DFT results

## SeI (Aea2, #41)
HSE06@PBE results
calculated minimum vertical band gap: 2.081 eV

## LaBiGa2O6 (P4/mmm), at 10 GPa
PBEsol results
calculated minimum vertical band gap: 2.910 eV

## A-type La$_{2}$O$_{3}$, uniaxial strain ∥ [1$\bar{1}$00]: -0.75%
HSE06@PBE results
calculated minimum vertical band gap: 5.785 eV
measured: La2O3 (C-form, Ia-3): optical gap 5.6 eV (film, onset of strong absorption, UV absorption edge)

## B$_{4}$N$_{3}$P (Cm, #8), (001) plane strained biaxially by +1.5%, remaining dimensions unchanged
HSE06@PBE results
calculated minimum vertical band gap: 3.067 eV

## TeBr$_{2}$ (P4$_{2}$/mnm, #136)
HSE06 results
calculated minimum vertical band gap: 1.479 eV

## Cs$_{2}$NaCuO$_{2}$ (C2/m, #12)
HSE06 results
calculated minimum vertical band gap: 2.476 eV

## SrAl$_{2}$ZrO$_{6}$ (P4/mmm, #123)
HSE06@PBE results
calculated minimum vertical band gap: 4.271 eV

## Mo$_{2}$SeTe$_{3}$ (P3m1, #156)
HSE06 results
calculated minimum vertical band gap: 1.244 eV

## Pb2SO5 (C2/m), -1% biaxial strain in the (001) plane
HSE06@PBE results
calculated minimum vertical band gap: 4.552 eV

## antifluorite Li$_{2}$Se (Fm$\bar{3}$m, #225), biaxial ε$_{∥}$ = +1%, (110) plane
GW (G₀W₀@PBE) results
calculated minimum vertical band gap: 4.846 eV

## epsilon-Bi$_{2}$O$_{3}$, biaxial ε$_{∥}$ = -0.5%, (100) plane
HSE06@PBE results
calculated minimum vertical band gap: 3.300 eV
measured: unstrained Bi2O3 (β, tetragonal, P-421c): band gap 2.58 eV

## MgSn$_{5}$O$_{6}$ (P4mm, #99)
HSE06@PBE results
calculated minimum vertical band gap: 1.997 eV